[r2SCAN+U] hexagonal Au3Cr7O12 (P6_3/mcm, no. 193): V/N = 11 Å³/atom
[DFT-r2SCAN] PmPt2B2C (P4/mmm): V/N = 13 Å³/atom
[r2SCAN+U] orthorhombic Cr5O12 (Pbcn, no. 60): V/N = 12 Å³/atom
[DFT-r2SCAN] hexagonal NaMgB4 (P6/mmm, no. 191): V/N = 10 Å³/atom
[r2SCAN+rVV10] orthorhombic CdMoSeO6 (P2_12_12, no. 18): V/N = 13 Å³/atom
[DFT-r2SCAN] tetragonal TiVFe4Si2 (P4/mmm, no. 123): V/N = 11 Å³/atom
[DFT-r2SCAN] rhombohedral MgZrO3 (R3c, no. 161): V/N = 11 Å³/atom
[r2SCAN+rVV10] Cs4CdTe3 (P42/mnm): V/N = 48 Å³/atom